LiBa2CuAs2 in P-6m2 / PET-OMat-S (machine-learned potential) / ΔE_f: -0.85 eV/atom
Na4SeO5 in I4 / DFT (PBEsol) / ΔE_f: -1.39 eV/atom